Formula & Symmetry & Case & Functional & Remark & Result \\
\hline
amorphous indium gallium zinc oxide with an atomic ratio of In:Ga:Zn = 1:1:2 & - & In atom (bonded to 6 O; 2.94 Å from the defect) at interstitial H (charge -1; as a hydroxyl; nearest metals Zn at 2.4 Å, Zn at 2.4 Å, Zn at 2.5 Å, Zn at 2.8 Å and In at 2.9 Å) & LAK on r2SCAN geometries & such values missed their lab check, which had only other elements; a learned potential made the glass; it may ionize in a larger cell; metals trap two of the electrons, and in HSE06 such forms are almost never as stable as charge +1; includes a lasting rearrangement of the glass & quadrupole coupling constant C_Q of ¹¹⁵In -251 MHz \\
Si–N bond cleavage in Si(CH₃)(OH)₂-NHSiH₃ (a cluster model of SiCN) by H₃PO₄ together with H₃O⁺ in aqueous solution & - & microsolvated by 3 additional H2O, c(preassociated etchant) = 1 mol/L, associative path & LC-ωPBE-D3(BJ)/SMD//B3LYP-D4 & this method missed its lab check & reactant-complex free energy at 25 °C, referenced to the free reactants 4.3 kJ mol⁻¹; Gibbs free energy change at 25 °C from the separated reactants to transition state 1 (Si-O bond-forming step) 40.6 kJ mol⁻¹; ΔG of the adduct intermediate with respect to the separate reactants at 25 °C 9.3 kJ mol⁻¹; Gibbs free energy change from the separated reactants to the product complex at 25 °C -54.3 kJ mol⁻¹ \\
hydroxylated monoclinic HfO2(001), with 7.6 bridging OH per nm² & - & surface Hf atom (bonded to 6 O, and to N of the adsorbate; 1.1 Å below the adsorbate-free surface's top heavy atom) beside intact adsorbed HNMe2, coverage 0.95 per nm² & PBEsol ΔSCF on r2SCAN+rVV10 geometries & its lab check passed, but had no case like this; its calibration, in a metal, may not carry over; less sure for a transition metal in a compound & Hf 4f7/2 binding energy (referenced to the vacuum level of the adsorbate-free surface, calibrated to one measured line) 20.98 eV \\
the aqueous cleavage of the Zr-N bond of Zr(OH)3-NH2 (a cluster model of the oxidised surface of a nitride of Zr) by H3PO4 & - & 3 further explicit waters, etchant at 1 mol/L, an alternative to the lowest path found, a path on which the metal first binds the new group & PBE0-D3(BJ)/SMD//B3LYP-D4 & this method missed its lab check; the metal has fewer neighbors than in many solids, so may react far more easily than its film; the metal may hold too few waters; ωB97M-V's barriers on metals are below measured ones & largest free energy barrier at 25 °C measured from the reactants or any preceding minimum 61.4 kJ mol⁻¹ \\
pristine NiAl(110) & - & ordered monolayer of the thiol C12H23F3S (R-SH → RS* + ½ H2, R = 12,12,12-trifluorododecyl) & optB88-vdW on rev-vdW-DF2 geometries & not checked against measurements; a small difference, which magnifies errors & energy change per molecule added on taking the packing density from 2.89 to 3.46 per nm² (negative if energy is released) -2.5 eV; energy change per molecule added on taking the packing density from 3.46 to 4.33 per nm² (negative if energy is released) -2.0 eV \\
hydroxylated β-Ga₂O₃(010) at a terminal OH coverage of 5.8 nm⁻² and a bridging OH coverage of 5.8 nm⁻² & - & O atom (in C4H10GaO3; bonded to 2 O; accepting an H bond from O) of the adsorbed product of the step O-GaEt2* + O3 → O-GaEt(CH2CH2-OOOH)* (earlier: GaEt3 binds at O-H and loses Et as C2H6), at a coverage of 0.73/nm² & HSE06 ΔSCF on r2SCAN+rVV10 geometries & its lab check passed, but had no case like this; the product may have lower forms; less sure, as electrons probably drifted into a level that the hole pulls down & O 1s binding energy (referenced to the vacuum level of the adsorbate-free surface, calibrated to one measured line) 540.23 eV; O 1s binding energy shift relative to the substrate peak 4.47 eV \\
H at an interstitial site near the interface between (112̄0)-oriented 4H-SiC and its SiO₂ overlayer & - & 1.5 Å into the 4H-SiC from interface 1, bonded to 1 C + 1 Si at charge +1, bonded to 2 Si at charge -1, Fermi level at the VBM of 4H-SiC, against H2 molecules & HSE06 & one site in one model; not checked against measurements & formation energy for a defect charge of +1 0.11 eV; formation energy for a defect charge of 0 2.22 eV; formation energy for a defect charge of -1 4.03 eV \\
gas-phase abstraction Pt(CH3)2(cod) + NH2 → Pt(cyclo[CH2CH2CHCHCH2CHCHCH])(CH3)2 + NH3 & - & cod: 1,5-cyclooctadiene & ωB97X-D3(BJ) & - & reacting C-H bond length in reactant 1 1.11 Å; first-reactant Mayer bond order for the C–H bond that undergoes reaction 0.94; first reactant's Hirshfeld charge on platinum 0.36 e; Hirshfeld atomic charge of the carbon at the reaction centre in the first reactant -0.07 e \\
Ge(100)-(2×1), with one I on each dimer atom & - & etch step (*Ge)2(*GeI)GeI + HI(g) → (*Ge)(*GeI)GeI2 + *GeH (HI breaking the Ge-Ge back bond), 1.28 nm² cell & HSE06-D3(BJ)//r2SCAN+rVV10 with a ωB97M-V cluster correction & r2SCAN+rVV10 missed its lab check on barriers; a higher saddle may lie on the way; a lower path may exist & E_a (from the adsorbed state) 2.88 eV; transition-state energy relative to the separated reactants 2.60 eV; E_a (reverse) 1.66 eV; effective barrier (largest energy rise from an earlier to a later state along the pathway) 2.88 eV \\
atomic Cl on the mixed Al/Ru-terminated RuAl(110) surface & - & - & detailed balance with unit sticking on rev-vdW-DF2 & this method missed its lab check on binding energies & log10 of the desorption rate constant in s⁻¹ at 200 °C -24.6; log10 of the desorption rate constant in s⁻¹ at 300 °C -17.8; log10 of the desorption rate constant in s⁻¹ at 400 °C -13.1 \\
amorphous In-Ga-Zn oxide (In:Ga:Zn = 5:1:3) & - & hydroxyl's H at interstitial H (charge +1) & HSE06 on r2SCAN geometries & such values missed their lab check, which had only other elements; a learned potential made the glass; some sites aren't minima in HSE06; some sites include a lasting rearrangement of the glass & site-averaged ²H NMR quadrupolar coupling magnitude C_Q (25 sites) 0.221 MHz; min abs(C_Q) for ²H over 25 sites 0.111 MHz; maximum magnitude of the ²H quadrupolar coupling constant C_Q over 25 sites 0.303 MHz; 1σ dispersion in the magnitude of C_Q (e²qQ/h) for ²H over 25 sites 0.048 MHz; ²H C_Q magnitude (mean of the 8 sites on O bonded to 2 In and 1 Zn) 0.243 MHz; ⟨abs(C_Q)⟩ of ²H over 7 sites whose O is bonded to 3 In 0.205 MHz \\
aqueous-phase conversion of [Mg(C₅H₇O₂)(H₂O)₄]⁺ to [Mg(C₅H₇O₂)(OH)(H₂O)₃] with release of H⁺ & - & ligand, in any protonation state: acetylacetonate & ωB97M-V/SMD//B3LYP-D4 with 12 explicit outer waters & this method missed its lab check; the method's mean absolute error on like measurements is 1.6 log units & acid ionization constant (pK_a) at 25 °C 9.8; standard reaction Gibbs energy at 25 °C 56.0 kJ mol⁻¹ \\
a Si vacancy with added 2 H near the interface of pseudomorphic Si0.5Ge0.5 on Si(001) & - & 3.4 Å into the Si from interface 1 & TASK & one site in one model; one charge is only metastable; the same calculation in HSE06 missed its lab check & energy of the -1/-2 transition level relative to the valence-band edge of Si₀.₅Ge₀.₅ 0.78 eV \\
polar orthorhombic (Pca21) Hf₀.₅Zr₀.₅O₂ with Mg on 3.12% of the cation sites and W on 3.12% of the cation sites & - & unstressed, a single quasi-random Hf₁₅Zr₁₅MgWO₆₄ supercell, uniform P reversal in which polar and spacer layers trade places & PBEsol & the same calculation in r2SCAN+rVV10 missed its lab check; another path to the same state is lower; real films switch at far lower fields & intrinsic switching field from the maximum slope of the energy path, forward 12.6 MV/cm; homogeneous-switching coercive field from the path's steepest slope, backward 13.0 MV/cm \\
reaction of aqueous OH⁻ with Si(SiH₃)₃-Br (a cluster model of Si after halogen etching) that breaks the Si-Br bond & - & no explicit water beyond the model, etchant concentration 1 mol·L⁻¹, direct mechanism, no adduct formed & DLPNO-CCSD(T)/CBS//B3LYP-D4 plus ωB97M-V/SMD solvation & this method missed its lab check; rough, as its top isn't a saddle; with so few waters the barrier may be far off & largest free energy barrier at 25 °C measured from the reactants or any preceding minimum 20.9 kJ mol⁻¹; log10 of the reaction rate per bond in 1/s from the Eyring equation at 25 °C with 1 M etchant 9.1 \\
reaction SiN(C(CH3)(NCH(CH3)2))(CH(CH3)2)* → iPr-amd* + Si* on Ni/Si-terminated NiSi(010) (axes b < a < c) & - & iPr-amd: N,N'-diisopropylacetamidinate & harmonic transition-state theory on RPBE//rev-vdW-DF2 & the surface itself rearranges; may include a sideways shift of the top layer, which this method favours & log10 of the forward rate coefficient in s⁻¹ at 200 °C 5.3; log10 of the forward rate coefficient in s⁻¹ at 300 °C 6.5; log10 of the forward rate coefficient in s⁻¹ at 400 °C 7.3 \\
(0001)-oriented wurtzite Al₀.₈₆Sc₀.₁₄N between short-circuited nitrogen-terminated NbN(111) electrodes & - & 8 cation planes thick, ordered alloy with zigzag chains of the rarer cation, rock-salt NbN strained to fit the film, single domain, at the interface that the polarization points away from & r2SCAN+rVV10 & not checked against measurements; an electrode reconstructed; an interface reacted; the film reconstructed here & distance between the film's outermost cation plane and the first electrode plane 3.16 Å; out-of-plane buckling of the electrode's atomic layer adjacent to the film 0.38 Å; Bader charge per unit area of the electrode half nearer the interface 2.31 e/nm²; mean Bader charge on the outermost nitrogen atoms of the film -2.10 e; maximum N–cation rumpling at the film's termination (positive for N outward) 0.67 Å \\
bixbyite In₂O₃ & Ia3̄, no. 206 & N substitutional on O adjacent to a Mg substitutional on In, lowest-energy structure taken separately for each charge & r2SCAN & the supercell may bias an open shell's anisotropy; not checked against measurements & (dE_f/dε_∥)_min over orientations, (001) biaxial strain, tension positive, q = +1, E_F = E_VBM -32 meV/%; largest (most positive) strain derivative of the formation energy among defect orientations, (001) biaxial tension, charge state +1, Fermi level at the valence band maximum 62 meV/%; strain derivative of the defect formation energy for uniaxial stress along [110] (tensile strain positive), charge state +1, E_F at the VBM, minimum over defect orientations -16 meV/%; formation energy change per unit tensile strain under [110] uniaxial stress, highest value over orientations, q = +1, E_F at the valence band maximum 58 meV/% \\
6-atom Fe cluster on bare β-Si₃N₄(0001) & - & lowest-energy isomer identified, without surface reaction & PBEsol & the same calculation in r2SCAN+rVV10 missed its lab check; its magnetic state differs between methods; the surface is metastable, as it has a lower form; the flat form isn't level & energy per atom to break the cluster up completely into isolated adatoms on the surface -0.21 eV; energy per atom above the bulk-metal reference 0.73 eV; per-atom atomisation energy of the adsorbed cluster into gas-phase atoms, leaving the clean slab 4.93 eV; energy cost of dividing into two surface-bound clusters with 4 and 2 atoms -1.16 eV; energy cost of dividing into two surface-bound clusters with 3 and 3 atoms -1.49 eV \\
H-passivated InN(0001), except at the reaction site & - & reaction SiH2(g) + NH2* → NH(SiH3)* (insertion in a surface bond) at a surface In atom, fractional H surface coverage 0.75, In-H at a neighbouring site, slab supercell with 1.30 nm² surface area per side & transition-state theory on r2SCAN+rVV10 & not checked against measurements; a higher saddle may lie on the way; the surface rearranged as it relaxed & base-10 logarithm of the rate constant (s⁻¹) at 400 °C, with the adsorbed state as the initial state -9.5; base-10 logarithm of the rate constant (s⁻¹) at 550 °C, with the adsorbed state as the initial state -5.2; base-10 logarithm of the rate constant (s⁻¹) at 700 °C, with the adsorbed state as the initial state -2.2 \\
Mo & Im3̄m, no. 229 & ordered substitutional alloy with Ni occupying 1/16 of the Mo sites, neutral Mo₁₅Ni supercell, space group Pm-3m, uniaxial tension along [100], transverse stresses relaxed & PBEsol & - & tensile stress (true) at 12.5% extension 23.7 GPa; tensile stress (true) at 15% extension 20.5 GPa \\
the gas-phase protolysis MoOCl3 + HCOOH → MoO(HCOO)Cl2 + HCl & - & - & ωB97M-V//ωB97X-D3(BJ) & this method missed its lab check on transition metals' reaction enthalpies & H(products) − H(reactants) at 298 K -26.8 kJ mol⁻¹; Gibbs free energy of reaction at 100 °C and 1 bar -11.0 kJ mol⁻¹; Gibbs free energy of reaction at 200 °C and 1 bar -7.3 kJ mol⁻¹; Gibbs free energy of reaction at 300 °C and 1 bar -3.8 kJ mol⁻¹; Gibbs free energy of reaction at 400 °C and 1 bar -0.5 kJ mol⁻¹ \\
amorphous InZnO_x (In/Zn = 1/5) & - & O atom (bonded to 4 Zn; 2.60 Å from the defect) at interstitial H (charge -1; as a hydroxyl; nearest metals Zn at 2.4 Å, Zn at 2.4 Å, Zn at 2.5 Å, Zn at 2.6 Å and Zn at 2.6 Å) & r2SCAN & such values missed their lab check; a learned potential made the glass; it may ionize in a larger cell; metals trap two of the electrons, and in HSE06 such forms are almost never as stable as charge +1; includes a lasting rearrangement of the glass & ¹⁷O C_Q 2.57 MHz; electric-field-gradient (EFG) asymmetry η 0.28 \\
Pd2Si & P-62m & Ir migration by the vacancy mechanism, on Pd's site, paired with a vacancy of Pd & r2SCAN & not checked against measurements; activation energies built on it missed their lab check & diffusion barrier along [001] 1.46 eV; E_m (3D), upper bound 1.70 eV; highest saddle-point energy for solute jumps, relative to the most stable solute–vacancy pair 1.46 eV \\
tungsten on the silicon site near the SiO₂/Si₃N₄ interface & - & site with 1 N and 3 O neighbors in amorphous SiO₂, 1.2 Å away from interface 2 & HSE06 & one site in one model & net magnetic moment (spin only) in charge state +2 0.00 μB; nearest-neighbour distance of the W atom (W–O), q = +2 1.762 Å; IAO charge on the tungsten atom (q = +2) 2.01 e \\
reaction Si3H8* → SiH3SiH2* + SiH3* on Si-terminated PtSi(011) (axes b < a < c) precovered with 5.1 F per nm² & - & A = 1.58 nm² & rev-vdW-DF2 & not checked against measurements; it may split as it lands & ΔE of reaction with adsorbates at infinite separation -0.36 eV \\
SiCl₄* → SiCl₃* + Cl* on Co-precovered, Si-terminated CoSi₂(111) (5.4 Co/nm²) & - & A = 1.12 nm² & rev-vdW-DF2 & this method missed its lab check on clean surfaces' barriers; the program warned about an electronic state; the saddle is mainly another motion than the bond's breaking & forward activation barrier from the adsorbed reactant 0.25 eV; E_TS − E(gas-phase reactant) -0.78 eV \\
intermetallic CoAl & Pm3̄m, no. 221 & under (110)[001] shear, all other stress components relaxed & r2SCAN & run without spin, though a magnetic state lies lower at the highest stress & strain energy at 1.4% shear strain 1.1 meV atom⁻¹; strain energy at 3.5% shear strain 7.0 meV atom⁻¹; strain energy at 7% shear strain 27.7 meV atom⁻¹; strain energy at 10.5% shear strain 60.7 meV atom⁻¹; strain energy at 14% shear strain 104.3 meV atom⁻¹; strain energy at 17.5% shear strain 156.2 meV atom⁻¹ \\
cyclo[C(O)CCH₂CHCHCHCHCH]* + * → cyclo[C(O)CCH₂CHCHCCHCH]* + H* over Rh(100) & - & - & harmonic transition-state theory on rev-vdW-DF2 & this method missed its lab check on barriers & log10 of the forward rate coefficient in s⁻¹ at 200 °C 8.5; log10 of the forward rate coefficient in s⁻¹ at 300 °C 9.3; log10 of the forward rate coefficient in s⁻¹ at 400 °C 9.9; common logarithm of the rate constant of the back reaction in s⁻¹ per site, at 300 °C and unit coverages 6.6 \\
one Ne atom on free-standing monolayer 1H-WS2 with a vacancy of one W and three of its S neighbours (cut from the upper face) & - & in its physisorption well on the way out below & r2SCAN+rVV10 & the defect has reconstructed, with an atom moved to another site & height above the mid-plane of the sheet -3.42 Å; lateral distance from the defect center 1.81 Å; Ne Bader charge -0.02 e; shortest distance between the guest Ne and the W atoms of the sheet 3.81 Å; shortest distance between the guest Ne and the S atoms of the sheet 3.56 Å; largest sheet-atom displacement 0.01 Å \\
unsupported w-AlN(0001) film (P6_3mc, 7 cation layers) & - & 2×2 cell, 3 OH⁻ on the positive face and 3 H⁺ on the negative face, 1 Ga substituting Al per 33 Å² cell, dopants in the outermost cation layer of the negative face & one-shot HSE06 on r2SCAN+rVV10 orbitals and geometries & not checked against measurements; sensitive to the arrangement of H; the k-mesh can miss a band edge & ionisation energy E_I on the P+ side 6.02 eV; ionization energy of the negative polar surface 4.17 eV; EA of the positively polarized surface 2.70 eV; EA (negative polar face) 0.85 eV; calculated E_g (counting any surface states) 3.32 eV \\
gaseous Co(SiH3)(CO)4 & - & name: tetracarbonyl(silyl)cobalt & binary-encounter-Bethe (BEB) theory on G0W0 levels//ωB97X-D3(BJ) & not checked against measurements & total EI cross section (10 eV) 0.155 Å²; total EI cross section (12 eV) 0.717 Å²; total EI cross section (15 eV) 1.89 Å²; total EI cross section (20 eV) 5.09 Å²; total EI cross section (30 eV) 11.1 Å²; total EI cross section (50 eV) 16.7 Å² \\